Simulation summary

Within r2SCAN, Al segregated at the fcc Rh Σ5 (210)[001] symmetric tilt GB (substitutional at Rh site, 1.24 solute atoms/nm²) is found to have a shortest Al-Rh distance of 2.36 Å, a Bader charge of the Al solute of 2.07 e and an expansion normal to the boundary, relative to the clean one of -0.02 Å.